Pt6AuCu5 (Immm), neutral Pt-on-Cu antisite (site 2 of 3), 36-atom cell
functional: HSE06
density of states within about 0.4 eV of the Fermi level: 0.537 states/eV per atom

Ga₂In₂Se₃Te, neutral Va_Ga center (next to 1 In, 1 Se and 2 Te) in a sheet, 32-atom supercell, referenced to the pure elements
functional: r2SCAN
formation energy: 2.37 eV